Calculated properties

Compound, Symmetry, System, Theory, Result
CaO(110) surface, Fm-3m, "slab thickness 15.2 Å, 1×1 surface unit cell, geometry optimized, interplanar distance at the cut 1.69 Å, mixed Ca/O termination on both faces, O at depth 1.51 Å from the uppermost atom", DFT-r2SCAN, out-of-plane displacement Δz from the bulk site (positive outward) 0.07 Å; lateral atomic relaxation from the bulk-truncated position 0.00 Å; net Bader charge -1.49 e; d_min(O-Ca) 2.266 Å
Ni, Fm-3m, "step along [011] on the (100) surface, unreconstructed, one layer high, from the vicinal (5 -1 1) surface with terraces 6.1 Å wide, for the Ni atom with 7 neighbours within 2.94 Å", DFT-PBEsol, atomic shift from the bulk-truncated position perpendicular to the vicinal plane (positive toward the vacuum) -0.11 Å; average relative bond-length change Δd/d_bulk -1.9 %; occupied d-band center relative to the Fermi level -1.68 eV; magnetic moment on the atom 0.74 μ_B
TiN, Fm-3m, "open step along [11-2] on the Ti-ended (111) surface, one-layer unreconstructed step of the (375) vicinal (terraces 7.4 Å), PBEsol second-ranked edge termination at midway chemical potentials, lowest-coordinated Ti has 2 neighbours, stoichiometric, for the 5-fold N atom, 2.53 Å neighbour cutoff", DFT-PBEsol, atomic shift from the bulk-truncated position perpendicular to the vicinal plane (positive toward the vacuum) 0.06 Å; average relative bond-length change Δd/d_bulk -2.1 %